Simulation summary

triclinic O24P6SnV5 (space group P1) by r2SCAN+U → spin polarization P of the electric current 100 %